Simulation summary

MGGAC predicts that the (11$\bar{2}$0) facet of Rb$_2$O (R$\bar{3}$m) (film thickness 4.2 Å) (remark: doubtful: the cells may differ in a second way, such as a distortion that only some of them made, so their differences needn't come from the stated change) has a computed E$_g$^dir of 0.612 eV. PBEsol predicts that a slab cut parallel to the (010) plane of Y$_3$Si (ca. 14 Å thick) has a lattice parameter a of 6.171 Å, a length of lattice vector b of 7.656 Å, a mean nearest-neighbour distance of 2.892 Å and a thickness between the outermost atoms of 12.31 Å. r2SCAN gives Al incorporated on the Si sublattice (site 1 of 2) in Sn$_3$Ge$_2$Si (Pmm2) (1/4 substitution) a lattice parameter a of 4.281 Å, a length of lattice vector b of 4.297 Å, a unit-cell parameter c of 18.53 Å, a mean dopant–neighbour distance over the 4 closest atoms of 2.597 Å and a relative change in mean atomic volume of 0.630 %. HSE06 gives the (010) facet of Al$_3$Cu$_2$Sr$_4$ (C2/m) (film thickness 6.0 Å) a computed band gap E$_g$ of 0.00 eV. r2SCAN predicts that Sn incorporated on the Ga sublattice (site 2 of 2) in ordered Ga$_{0.75}$Al$_{0.25}$As$_{0.5}$Sb$_{0.5}$ (C2) (1/12 substitution) (remark: doubtful) has a substitution energy of 1.32 eV. rev-vdW-DF2 gives Pb$_2$Pt (I4/mcm) a DOS within ~0.2 eV of E$_F$ of 0.513 states/eV per atom. DD-r2SCANH gives Na3InCl6 (P-31c) a computed largest eigenvalue gap in the neighborhood of the Fermi level of 7.532 eV and a computed highest occupied to lowest unoccupied eigenvalue gap of 7.532 eV. HSE12 gives the (010) surface of Ta2Se3 (P21/m) (10.1 Å film) (remark: doubtful: it includes the strain energy of another functional's geometry) a specific surface energy of 0.63 J/m^2. r2SCAN predicts that the (001) surface of Ta5WMo6 (Immm) (6.8 Å film) has a mean nearest-neighbour distance of 2.722 Å, a slab thickness d between the centres of the outermost atoms of 4.425 Å and a minimum nearest-neighbour distance of 2.714 Å. HSE06 predicts that MgTe (Fm-3m) has a lattice parameter a of 5.929 Å, a ρ of 4.840 g/cm3, a mean nearest-neighbour distance of 2.965 Å and an average bond length from Te to its 6 closest atoms of 2.965 Å. Measurements on MgTe (wurtzite, P63mc) find a density of 3.85 g/cm³. optB88-vdW gives a neutral Sr-on-Ca antisite (site 3 of 3) in Ag$_6$Ca$_5$Sr (P2/m) (24-atom supercell, elemental reference states) (remark: doubtful: it includes the strain energy of another functional's geometry) an E$_f$ of 0.20 eV. PBEsol predicts that a neutral Fe-on-Co antisite in FeCo2PtNi4 (P4mm) (32-atom cell) has an average outward breathing displacement of the defect's nearest neighbours of 0.010 Å and a largest displacement of a host atom of 0.027 Å. PBEsol gives a neutral Zn vacancy (site 1 of 3) in FeIr3Zn2 (Cmmm) (36-atom cell, from the pure elements) an E$_f$ of 2.30 eV. vdW-DF-cx gives the (001) facet of BiIrO$_4$ (P2$_1$/c) (film thickness 11.0 Å) a DOS within ~0.2 eV of E$_F$ of 0.594 states/eV per atom. PET-OMat-S (machine-learned potential) gives the (100) facet of Zr$_5$Mg$_4$ (I4/mmm) (film thickness 9.4 Å) a specific surface energy of 1.32 J/m^2. r2SCAN+SOC gives Ti2IrGe2 (P4/mnc) a DOS within ~0.4 eV of E$_F$ of 0.644 states/eV per atom.